r²SCAN predicts that Ta3Ni4IrPt2 (C2/m) has a ΔEf of -0.52 eV/atom.
HSE predicts that TiFeCoAl (F-43m) has a calculated direct band gap of 1.45 eV.
r²SCAN predicts that LuHf2O4(AsO4) (I-42m) has a cell volume per atom of 11.3 Å^3/atom.
r²SCAN+rVV10 predicts that NaPo (P63/mmc) has a ΔEf of -0.69 eV/atom.
r²SCAN+rVV10 gives BiMnS2I (R3m) a ΔEf of -0.65 eV/atom.
GGA-PBEsol gives ZrCuAl (Imma) a cell volume per atom of 15.9 Å^3/atom.
r²SCAN predicts that BaMgSiO4 (P63) has a cell volume per atom of 15.1 Å^3/atom.
r²SCAN+U gives Co(ClO2)Cl2 (Cmcm) a ΔEf of -0.45 eV/atom.
r²SCAN gives Ti2MoB6 (P6/mmm) a B0 of 282 GPa.
r²SCANh gives As4O9 (R-3m) a calculated bandgap energy of 4.22 eV.
r²SCAN+U predicts that BiCoF6 (P-1) has a mass per unit volume of 5.38 g/cm3.
r²SCAN+U predicts that Ni4Sb2O9 (Cc) has a largest atom-resolved magnetic moment of 1.70 μ_B, a magnetisation μ0M of 0.00 T and a FM stabilisation energy against the most favourable competing order of -10 meV per magnetic atom.
GW (G₀W₀@r²SCAN) gives BiAsO4 (I41/a) (start: r²SCAN) a calculated bandgap energy of 4.80 eV.
PBE+U predicts that Ra2FeTaO6 (P4/mmm) has a ΔEf of -2.80 eV/atom.
Experimentally, CuCr2Se3Cl (spinel, Fd-3m) has a saturation moment per atom of 0.629 μB. r²SCAN+rVV10 predicts that CuCr2Se3Cl (R-3m) has a net magnetic moment μ of 0.86 μB per atom.
HSEsol predicts that Ba3Bi2Si3O12 (P21/m) has a calculated bandgap energy of 4.23 eV.